Calculated properties

* Ga2TeSe in P3m1, sheet, 2 layers: HSE06@PBE electron affinity (EA) 3.7 eV
* HfSiTe (hafnium silicon telluride) in P4/nmm, (100) face, 3.7 Å thick film: RPBE workfunction 4.2 eV
* GeSi5N8 in Pm, neutral V_Si (site 4 of 5), supercell of 28 atoms: DFT (PBE) (remark: doubtful) highest spin moment of any atom 0.591 μB
* Pd2Rh, thin film exposing the (0001) face, parent-cubic {111} orientation, thickness of about 14 Å, with replacement of the outermost palladium by nickel: DFT (PBE) mean distance to the closest neighbouring atom 2.611 angstrom, vertical distance between the top and bottom atoms 10.79 angstrom, nearest-neighbour distance from a substitution site to the rest of the slab 2.533 angstrom